Computed values

perovskite-phase BaTiO3 with La occupying 4 of the Ba sites and Al occupying 4 of the Ti sites in 8 formula units, one quasi-random cell, stress-free, space group Cc | DFT-PBEsol (remark: not checked against measurements) | lowest zone-center optical phonon (40-atom cell, no LO-TO splitting): 42 cm-1 | highest zone-center optical phonon (40-atom cell, no LO-TO splitting): 804 cm-1
perovskite BaTiO3 with 1 Al for Ti and 1 interstitial H in 8 formula units, lowest arrangement found, stress-free, space group P1 | DFT-PBEsol (remark: not checked against measurements) | lowest zone-center optical phonon (41-atom cell, no LO-TO splitting): 81 cm-1 | highest zone-center optical phonon (41-atom cell, no LO-TO splitting): 3388 cm-1
KTaO3 in its perovskite form, (110) film at -2% biaxial strain, space group Amm2 | DFT-PBEsol (remark: not checked against measurements) | lowest zone-center optical phonon (20-atom cell, no LO-TO splitting): 33 cm-1 | highest zone-center optical phonon (20-atom cell, no LO-TO splitting): 966 cm-1
perovskite BaTiO3 supercell of 8 formula units with 1 Ti replaced by Ga and another 1 by Ta, lowest arrangement found, stress-free, space group Cm | DFT-PBEsol (remark: not checked against measurements) | lowest zone-center optical phonon (40-atom cell, no LO-TO splitting): 97 cm-1 | highest zone-center optical phonon (40-atom cell, no LO-TO splitting): 805 cm-1
perovskite CaTiO3 supercell of 8 formula units with 1 Ti replaced by Sc and another 1 by Ta, lowest arrangement found, stress-free, space group P1 | DFT-PBEsol (remark: not checked against measurements) | lowest zone-center optical phonon (40-atom cell, no LO-TO splitting): 81 cm-1
perovskite-phase SrZrO3 with 1 calcium substituted for zirconium and 1 oxygen vacancy for every 8 formula units, lowest arrangement found, stress-free, space group P1 | DFT-PBEsol (remark: not checked against measurements) | lowest zone-center optical phonon (39-atom cell, no LO-TO splitting): 38 cm-1 | highest zone-center optical phonon (39-atom cell, no LO-TO splitting): 787 cm-1
(110)-oriented SrTiO3/SrHfO3 perovskite superlattice, 2 and 2 cation planes in turn, stress-free, space group Pc | DFT-PBEsol (remark: not checked against measurements) | lowest zone-center optical phonon (80-atom cell, no LO-TO splitting): 63 cm-1 | highest zone-center optical phonon (80-atom cell, no LO-TO splitting): 836 cm-1